Calculated properties

| Crystal | Space group | Theory | Reflectivity for light of wavelength 450 nm [%] | Reflectivity for light of wavelength 550 nm [%] | Reflectivity for light of wavelength 633 nm [%] | Reflectivity for light of wavelength 650 nm [%] |
|---|---|---|---|---|---|---|
| Ca2AgAu3Al4 | P-4m2 | r²SCAN | 64 | 62 | 69 | 70 |
| ThGeN | P21/m | r²SCAN | 39 | 38 | 32 | 32 |